Simulation summary

Within r2SCAN, the (101) face of calcium metatantalate (CaTa2O6) (#62) is found to have a surface energy of 1.11 J/m².

Within r2SCAN+U, Cr2Ti2O7 (#7) is found to have a largest atomic moment of 2.43 μB, a magnetisation of 0.16 T and a lead of parallel spins over the best other order of -21 meV per magnetic atom.

Within r2SCAN, ScZr2N4(001) (#122) is found to have a work function of 3.64 eV.

MoCuIn26P26 (#160) was studied in r2SCAN+rVV10, where its formation energy equals -0.25 eV per atom.

Within r2SCAN+rVV10, Bi2HfS5 (#62) is found to have a volume of 21.6 Å³ per atom.

Sc2Al2Te5 (#194) was studied in r2SCAN+D4, where its bulk modulus equals 32 GPa.

Bi3Pd3O11 (#201) was studied in r2SCAN, where its bulk modulus equals 157 GPa.

Within HSE06, BeGeN2 (#4) is found to have a net magnetic moment of 0.00 μB per atom.